Simulation summary

TaAuO₄ (Pmma) | r2SCAN | atomic volume: 13.9 Å³ per atom
Mg₃CaTe₄ (R-3m) | HSE06 | calculated direct gap E_g^dir: 2.25 eV | calculated SOC-corrected band gap: 1.23 eV
Cd₃Cs₂S₆ (C2/c) | HSE06 | calculated band gap: 2.84 eV
NiAs-type magnesium telluride (P6₃/mmc) | r2SCAN+rVV10 | calculated band gap: 1.38 eV; vs observed: MgTe (phase not stated): band gap 3.5 eV (approximate)
Fe₂LiRbO₄ (P2₁/c) | r2SCAN+U | formation enthalpy: -1.82 eV atom⁻¹
Ga₃In₂Cu₃P₂S₆(100) (I-42m) | r2SCAN+rVV10 | E_surf: 1.04 J/m^2
Bi₂S₅ (P-1) | r2SCAN+rVV10 | crystal density: 5.64 g/cm3 | energy above the convex hull of competing phases: 49 meV per atom | cohesive energy per atom: 3.20 eV atom⁻¹
V3PdSb3 (P3112) | r2SCAN+rVV10 | net magnetic moment μ: 0.14 μB/atom
OsScO₄ (P2₁/c) | HSE06 | calculated band gap: 2.03 eV
Rb₃OI(110) (Pm-3m) | r2SCAN | E_surf: 0.25 J/m^2
C26H22O2N6S16 (P-1) | G₀W₀@r2SCAN | calculated smallest vertical QP gap minus fundamental QP gap (G₀W₀ without e–h interaction): 0.35 eV
NaLiLu₂N₈O₂₄ (P1) | HSEsol | formation enthalpy: -1.02 eV atom⁻¹
SnIr₆ScB (F-43m) | r2SCAN | shear modulus of elasticity: 135 GPa | Young's modulus of elasticity: 348 GPa
Ga₄Sc₂FeCu₅O₁₃ (P-6m2) | r2SCAN+U | B_0: 168 GPa
CaLi₄SeI₄ (P3m1) | HSE06 | calculated band gap: 4.39 eV
ZrCr₂NiO₆ (Pca2₁) | r2SCAN+U | maximum atomic magnetic moment μ_max: 2.42 Bohr magnetons | volume magnetization μ_0M: 0.00 T | FM stabilisation energy against the most favourable competing order: -27 meV per magnetic atom